First-principles data

Formula & Space group & System & Theory & Remark & Result & observed \\
\hline
LaMnPdSb2 & #129 & - & DFT-PBEsol & - & net magnetic moment μ 0.53 Bohr magnetons per atom & - \\
Nb2MoSe6 & #12 & - & r²SCAN+D3(BJ) & - & calculated band gap 0.00 eV & - \\
platinum(II) oxide & #84 & - & TASK & - & calculated band gap 0.00 eV & PtO (phase not stated): band gap = 1.3 eV (anodic passive film on the metal) \\
U3Fe2NiAl3 & #189 & - & MACE-MPA-0 (machine-learned potential) & - & incompressibility 115 GPa & - \\
ordered Zr0.5Ti0.5MnCo & #44 & - & DFT-r2SCAN & doubtful: it includes the strain energy of another functional's geometry & relative energy E_rel (reference: P-4m2 ordering) 0.233 meV per atom & - \\
MnPt3Ni12 & P4/mmm & - & DFT-r2SCAN & - & crystal density 11.89 g/cc; average nearest-neighbor distance 2.537 Å; unit cell dimension a 3.608 Å; length of lattice vector c 14.42 Å; mean distance d_avg of the 12 nearest atoms from the Pt site 2.558 Å & - \\
Mg2ZnAs2 & #72 & +1.5% uniaxial strain along [001] & revTPSS & - & calculated band gap 0.00 eV & - \\
ordered Sn2HgS1.5Te1.5 & #6 & at 4 GPa & DFT-HSE06 & - & calculated band gap 0.76 eV & - \\
Zn2InSb2 & #139 & - & DFT-r2SCAN & - & atomic volume 25.4 Å³/atom & - \\
ordered CaCuP0.5As0.5 & #187 & - & PET-MAD-S 1.6 (machine-learned potential) & - & ΔE_f -0.97 eV per atom & - \\
SrYFe2O5 & P4/mmm & - & OFR2 & - & net magnetic moment μ 0.85 Bohr magnetons per atom & - \\
HfS3 & P21/m & - & r²SCAN+D3(BJ) & - & atomic volume 20.2 Å³/atom & - \\
GaVS4 & #30 & - & DFT (LDA) & - & DOS near E_F (about ±0.4 eV) 0.455 states/eV per atom & - \\
Ni3Ag6InSb & #8 & +0.5% uniaxial strain along [010] & DFT-r2SCAN & - & unit cell dimension a 8.627 Å; lattice constant b 4.082 Å; length of lattice vector c 10.62 Å; crystal density 9.894 g/cc; average nearest-neighbor distance 2.736 Å; shortest Ni–neighbor distance in the first coordination shell 2.713 Å & - \\
YCo & #63 & -2% uniaxial strain along [100] & DFT-r2SCAN & - & d_max from Y to its first coordination shell 3.130 Å; average transverse strain 0.818 % & - \\
TiMo2S8 & #164 & - & r²SCAN+D3(BJ) & - & unit cell dimension a 7.052 Å; length of lattice vector c 6.004 Å; crystal density 3.187 g/cc; average nearest-neighbor distance 2.189 Å; shortest Ti–neighbor distance in the first coordination shell 2.397 Å; d_max from Ti to its first coordination shell 2.397 Å & - \\
Ag6ZnGa & P4/mmm & - & DFT-HSE06 & - & atomic volume 17.1 Å³/atom & - \\
ordered VS1.5Se0.5 & #156 & - & DFT (LDA) & - & net magnetic moment μ 0.14 Bohr magnetons per atom & - \\
TiSn3S7Se & #160 & - & PET-MAD-S 1.6 (machine-learned potential) & - & ΔE_f -0.74 eV per atom & - \\
orthorhombic perovskite CaVO3 & - & at 4 GPa & DFT-r2SCAN & - & net magnetic moment μ 0.20 Bohr magnetons per atom & - \\
CaAgBi & P63mc & - & r²SCANh & - & atomic volume 26.5 Å³/atom & - \\
Cd3Mg2Se5 & Imm2 & - & mBEEF & - & calculated minimum direct band gap 2.049 eV & - \\
Al6Se5S & #156 & - & N12-SX & - & calculated band gap 1.92 eV & - \\
YGaB2O6 & #148 & - & MS2 & - & CBM effective mass 0.64 m0 & - \\